Simulation summary

We ran r2SCAN ΔSCF on a substitutional Si impurity adjacent to a substitutional In impurity in diamond-cubic Ge [Fd-3m, no. 227] (at the measured lattice, charge -1, atom: Ge with 3 Ge at 2.43 Å and 1 In at 2.56 Å, 2.6 Å from the defect) (remark: such values missed their lab check; one k-point can split like atoms by about 0.3 eV) and found that its Ge 2p core-level binding energy shift from the defect-free crystal is -0.61 eV, its initial-state term of ΔEB(Ge 2p) (defective minus perfect crystal) is -0.58 eV and its final-state term of the Ge 2p CLS (referenced to the defect-free bulk) is -0.03 eV.